{"formula": "monoclinic zirconium(IV) oxide", "sg": "P2_1/c", "case": "Ag_Zr, charge -2, spin 1/2, about C1 symmetry, nucleus: Ag with 4 O at 2.07 to 2.21 Å, part of the defect and with the most spin", "xc": "PBEsol on HSE06 geometries", "remark": "transition-metal guests' couplings missed their lab check; the orbital term is left out, and may be large", "isotropic ¹⁰⁷Ag hf constant [MHz]": 63.6, "silver-107 anisotropic hyperfine interaction parameter b (with A∥ = a + 2b) [MHz]": 30.1}
{"formula": "wurtzite ZnO", "sg": "P63mc", "case": "Ag on Zn's site next to N on O's site, charge -1, spin 1/2, about C3v symmetry, nucleus: Ag with 1 N at 2.14 Å and 3 O at 2.25 to 2.26 Å, part of the defect, 2.14 Å from the atom with the most spin", "xc": "PBEsol on HSE06 geometries", "remark": "transition-metal guests' couplings missed their lab check; the orbital term is left out, and may be large", "isotropic ¹⁰⁷Ag hf constant [MHz]": -30.3, "silver-107 anisotropic hyperfine interaction parameter b (with A∥ = a + 2b) [MHz]": -24.1}
{"formula": "β-trisilicon tetranitride", "sg": "P6_3/m", "case": "Ag_Si, charge -2, spin 1/2, about Cs symmetry, nucleus: Ag with 4 N at 2.04 to 2.09 Å, part of the defect and with the most spin", "xc": "r2SCAN on HSE06 geometries", "remark": "transition-metal guests' couplings missed their lab check; the orbital term is left out, and may be large", "isotropic ¹⁰⁷Ag hf constant [MHz]": 56.9, "silver-107 anisotropic hyperfine interaction parameter b (with A∥ = a + 2b) [MHz]": -29.0}